PBEsol gives Ru3Nb2Ti in P-3m1, no. 164 an electronic density of states near the Fermi level (within about 0.2 eV) of 1.303 states/eV per atom, a C11 of 320.1 GPa, a C12 of 225.3 GPa, a C13 of 197.0 GPa, a C33 of 349.5 GPa and a C44 of 25.97 GPa.